crystal & symmetry & system & method & result \\
\hline
hexagonal MgCuP & P63/mmc, No. 194 & Ga_Mg, 5.56% Ga & HSE03 & DOS near EF (about ±0.4 eV) 0.081 states/eV per atom \\
tetragonal MoWPt6Cu4 & I4/mmm, No. 139 & - & DFT-PBEsol & DOS near EF (about ±0.4 eV) 0.634 states/eV per atom; alloy formation enthalpy from the P4/mmm parent compounds MoPt3Cu2 and WPt3Cu2 -2.119 meV per atom \\
monoclinic Co3In2O8 & C2/m, No. 12 & - & DFT-r2SCAN & DOS near EF (about ±0.4 eV) 0.432 states/eV per atom; spin polarisation near the Fermi level -51.88 %; largest atomic spin magnetic moment 0.328 μ_B \\
Sc2FeS4 & I41/amd & Cd substituting for Fe, 1 in 4 & rVV10 & DOS near EF (about ±0.4 eV) 0.349 states/eV per atom; spin polarisation near the Fermi level -94.55 %; net spin magnetization integrated over the cell 12.01 μ_B; largest atomic spin magnetic moment 3.195 μ_B \\